Zr₂PdZn₂ (100) surface (P4/mbm, No. 127), film 10.0 angstroms in thickness by DFT-r2SCAN -> E_vac − EF 3.47 eV
TaWMo₃ (010) surface (Cm, No. 8), film 4.5 angstroms in thickness by DFT-PBEsol -> E_vac − EF 4.54 eV
BeCd₃Te₄ (100) surface (I4̄2m, No. 121), film 12.5 angstroms in thickness by DFT-HSE06 -> VBM depth below vacuum 5.93 eV
Sr₃ScCrO₆ (R3̄c, No. 167), barium incorporated on the strontium sublattice, 16.7% Ba substitution by DFT-HSE06 (remark: not the ground state) -> computed widest band gap in the vicinity of the Fermi level 4.060 eV, computed energy separation between the highest filled and lowest empty states 4.060 eV, net spin magnetisation per cell 6 μB, largest local magnetic moment (spin contribution) 2.549 μB